NpO8S2 [C2/m, no. 12]; r2SCAN+U; field gradient Vzz (S): -2.18 ×10²¹ V/m²; field gradient's asymmetry (S): 0.10; quadrupole coupling size (S): 3.66 MHz; highest NQR line (S): 1.83 MHz